WC predicts that Ag1 Ca4 Cd1 Li2 in R-3m, rhombohedral has a density of states within about 0.2 eV of the Fermi level of 0.919 states/eV per atom. PBE gives Sc2Ni2N3Br3 in P-6m2 a density of states within about 0.2 eV of the Fermi level of 0.346 states/eV per atom, a spin polarisation near the Fermi level of 14.28 % and a largest spin moment on one atom of 1.003 μB.